Calculated properties

crystal; space group; case; method; remark; result
AuNbSe2; P63/mmc, no. 194; -; HSE12s+SOC; -; computed band-gap energy 0.00 eV
AgFrF5; C2/m, no. 12; (1 0 0) facet, 13.3 Å thick layer; HISS; -; N(E) within ~0.2 eV of EF 0.059 states/eV per atom
GaIn7As5Sb3; R3m, no. 160; neutral antisite As on the In sublattice (AsIn) (site 5 of 7), simulation box of 48 atoms; DFT-LDA; -; computed E_LUMO − E_HOMO 0.000 eV
Ni4Ru3FeNb4Mg4; P-43m, no. 215; -; GGA-PBEsol; -; "N(E) within ~0.4 eV of EF 0.773 states/eV per atom; excess enthalpy over a mechanical mixture of F-43m MgNbRuNi and F-43m MgNbFeNi 2.125 meV atom⁻¹"
ZrZn2F8; C2/m, no. 12; (0 0 1) facet, 8.5 Å thick layer; SCAN+rVV10; doubtful: it includes the strain energy of another functional's geometry; surface formation energy 0.28 J m-2
Li2RbF3; Immm, no. 71; (1 0 0) facet, 9.6 Å thick layer; DFT-LDA; -; ionization energy 7.12 eV
RuCoNi2Al4; P4/mmm; -; DFT-LDA; -; "N(E) within ~0.4 eV of EF 0.445 states/eV per atom; largest single-site spin moment (m_max) 0.001 Bohr magnetons"
Ge3As2P; C2/m, no. 12; freestanding sheet, 1 ML; HSE12s; -; computed band-gap energy 2.29 eV